First-principles data

With MACE-MPA-0 (machine-learned potential), we obtain for monoclinic Al₃In₃SbAs₅ (Cm) a formation energy of -0.1 eV/atom. Calculations on tetragonal ZnHg₂Te₃ (I-4m2) with DFT (PBEsol) yield a formation energy of -0.2 eV/atom. With DFT-LDA, we obtain for rhombohedral MgY₂Te₄ (R-3m) (remark: doubtful: it includes the strain energy of another functional's geometry) a formation energy of -1.2 eV/atom. With DFT-LDA, we obtain for KAuS (Cmcm) a formation energy of -0.8 eV/atom. With DFT-LDA, we obtain for cubic Ta₃Ga (Pm-3n) a formation energy of -0.1 eV/atom. With hybrid DFT (HSE06), we obtain for Zr6GaSb (Pm-3) (remark: doubtful: it includes the strain energy of another functional's geometry) a formation energy of -0.4 eV/atom. Calculations on hexagonal CsIrS₂ (P6₃/mmc) with optB88-vdW yield a formation energy of -0.8 eV/atom. With SevenNet-l3i5 (machine-learned potential), we obtain for orthorhombic Lu₂Ni₂Al (Immm) a formation energy of -0.6 eV/atom.